Calculated properties

- ScPtNiSn (F-43m, cubic): DFT-PBEsol volume per atom 16.2 Å³/atom
- In5P4Sb (Imm2): DFT (LDA) volume per atom 26.5 Å³/atom
- Ti3Cu2 (I4/mmm, tetragonal): DFT (LDA) volume per atom 13.8 Å³/atom
- Nb2Pt (I4/mcm): HSE12 volume per atom 17.5 Å³/atom
- CaAl2S4 (calcium thioaluminate) (I422, tetragonal): DFT (r2SCAN) volume per atom 22.0 Å³/atom
- Cu5Sn2 (P4/mmm, tetragonal): DFT-PBEsol volume per atom 15.3 Å³/atom
- Mg4ZnSn (P4/mmm, tetragonal): r2SCAN+SOC volume per atom 23.9 Å³/atom
- ordered GaTe0.5S0.5 (P63mc, hexagonal), P = 4 GPa: rVV10 volume per atom 24.5 Å³/atom
- Ag4Cu (Immm, orthorhombic): DFT (r2SCAN) volume per atom 16.2 Å³/atom
- Na2GeBr4 (Cmmm, orthorhombic): DFT (LDA) volume per atom 26.9 Å³/atom
- RhPt3B4 (C222): PET-OMat-S (machine-learned potential) volume per atom 13.7 Å³/atom
- B2AsP (P-4m2): DFT (r2SCAN) volume per atom 12.6 Å³/atom
- MnReAl10 (Imm2, orthorhombic): DFT (r2SCAN) volume per atom 14.4 Å³/atom
- TaRhNi2 (I4/mmm, tetragonal): rMS-RPBEl volume per atom 12.9 Å³/atom
- Ni3In2Ge (P6/mmm, hexagonal), (11-20) biaxial strain, ε = -0.8%: DFT-PBEsol volume per atom 15.7 Å³/atom
- FeSi (Pm-3m), +1% biaxial strain in the (110) plane: DFT (r2SCAN) volume per atom 10.3 Å³/atom